DFT results

At the DFT (PBEsol) level, Sc substituting for Nb in NbS [P3m1] (1 in 18) shows a density of states within about 0.4 eV of the Fermi level of 0.566 states/eV per atom. At the optB88-vdW level, a Sb_P center (next to 3 Mo and 3 Ta) in tantalum niobium molybdenum phosphide (TaNbMo4P6) [P-6m2, no. 187] (1 in 18) shows a density of states within about 0.4 eV of the Fermi level of 0.464 states/eV per atom. At the HSE06 hybrid DFT level, RuPt2Ni2Al5 [P4mm] shows a density of states within about 0.4 eV of the Fermi level of 0.273 states/eV per atom. At the r2SCAN meta-GGA level, a Va_S× center in scandium indium sulfide (Sc8InS4) [I4/m, no. 87] (26-atom cell) shows a density of states within about 0.4 eV of the Fermi level of 0.714 states/eV per atom. At the DFT (PBEsol) level, an Ag_Cr center in chromium germanide (Cr3Ge) [Pm-3n, no. 223] (1 in 24) shows a density of states within about 0.4 eV of the Fermi level of 0.824 states/eV per atom. According to r2SCAN+SOC, a P_N center (3-fold site) in calcium tantalum niobium nitride (Ca3TaNb3N8) [R-3m, no. 166] (6.25% P) has a density of states within about 0.4 eV of the Fermi level of 0.259 states/eV per atom. According to DFT (PBEsol), a Ni_V center (site 1 of 4) in zirconium titanium vanadium nitride (ZrTiV2N4) [R3m, no. 160] (8.33% Ni) (remark: doubtful: the cells may differ in a second way, such as a distortion that only some of them made, so their differences needn't come from the stated change) has a density of states within about 0.4 eV of the Fermi level of 0.545 states/eV per atom. At the AM05 level, yttrium zirconium antimonide (Y5ZrSb6) [C2/m, no. 12] shows a density of states within about 0.4 eV of the Fermi level of 0.297 states/eV per atom. According to r2SCAN+rVV10, barium magnesium silver silicide (BaMg2AgSi) [Fmm2, no. 42] has a density of states within about 0.4 eV of the Fermi level of 0.424 states/eV per atom. At the r2SCAN+SOC level, a Mg_Sn center in silver tin antimonide (Ag6SnSb) [P4/mmm, no. 123] (1 in 4) (remark: doubtful) shows a density of states within about 0.4 eV of the Fermi level of 0.288 states/eV per atom. According to HSE06 hybrid DFT, titanium nickel silicide (Ti2Ni3Si4) [Cmce, no. 64] has a density of states within about 0.4 eV of the Fermi level of 0.319 states/eV per atom. At the rMS-RPBEl level, copper phosphide (Cu7P) [Fm-3m, no. 225] shows a density of states within about 0.4 eV of the Fermi level of 0.285 states/eV per atom. At the DFT (PBEsol) level, TaW intermetallic [R3, no. 146] shows a density of states within about 0.4 eV of the Fermi level of 0.901 states/eV per atom and an energy of mixing from Ta and W in the Pm-3n structure of -9.933 meV/atom. At the optB88-vdW level, a neutral Ca interstitial in CaRuPtSi2 [I-4m2] (25-atom cell) shows a density of states within about 0.4 eV of the Fermi level of 0.346 states/eV per atom. At the HSE06 hybrid DFT level, LaAg6Al2 [P4/mmm] shows a density of states within about 0.4 eV of the Fermi level of 0.369 states/eV per atom. At the r2SCAN+D3(BJ) level, YSb4Te7 [P-3m1, no. 164] shows a density of states within about 0.4 eV of the Fermi level of 0.388 states/eV per atom. According to optPBE-vdW, a Va_C× center in titanium aluminum carbide (Ti2AlC) [R-3m, no. 166] (28-atom cell) has a density of states within about 0.4 eV of the Fermi level of 0.596 states/eV per atom. At the vdW-DF2 level, a P_S center (6-fold site) in ikunolite (Bi4S3) [R-3m, no. 166] (1 in 12) shows a density of states within about 0.4 eV of the Fermi level of 0.172 states/eV per atom. According to DFT (PBEsol), a neutral Co-on-Al antisite (next to 3 Al, 12 Co and 1 Nb) in TaNbCo8Al2 [P3m1] (36-atom cell) has a density of states within about 0.4 eV of the Fermi level of 1.270 states/eV per atom, a spin polarisation near the Fermi level of -16.51 %, a net spin moment of the cell of 13.39 μB and a largest spin moment on one atom of 1.330 μB. According to DFT (PBEsol), Zr substituting for Ta in HfTaN [P4/nmm] (1 in 8) has a density of states within about 0.4 eV of the Fermi level of 0.461 states/eV per atom. At the HSE06 hybrid DFT level, a Sb_Sc× center (3-fold site) in Sc3C2Sb [P63/mmc, no. 194] (36-atom cell) shows a density of states within about 0.4 eV of the Fermi level of 0.296 states/eV per atom. According to DFT-LDA, Pt3Cu4Al intermetallic [R3m, no. 160] has a density of states within about 0.4 eV of the Fermi level of 0.554 states/eV per atom. At the r2SCAN+SOC level, titanium aluminum antimonide (Ti10Al3Sb3) [P-62m, no. 189] shows a density of states within about 0.4 eV of the Fermi level of 0.778 states/eV per atom. According to HSE06 hybrid DFT, VW3Rh8 intermetallic [C2/m, no. 12] has a density of states within about 0.4 eV of the Fermi level of 0.577 states/eV per atom.